Simulation summary

Calculations on Ge2SSe (P2_1/m) ([100] axis strained uniaxially by -2.4%) with DFT-PBEsol yield a directional harmonic mean hole mass ⟨1/mh*⟩⁻¹ of 0.496 mₑ. Calculations on a nanosheet of Mo2SSe3 (uniaxial strain εxx = +2%, x ∥ shortest lattice vector) with DFT-PBE (remark: doubtful) yield a conduction band minimum below the vacuum level of 3.93 eV. Calculations on BiGaH2Te2 (Pmm2) with DFT (r2SCAN) yield a density of electronic states g(E) within roughly 0.2 eV on either side of the Fermi level of 0.250 states/eV per atom. Calculations on LaScAl2O6 (I-42m) with DFT-PBEsol yield a directional harmonic mean hole mass ⟨1/mh*⟩⁻¹ of 1.026 mₑ.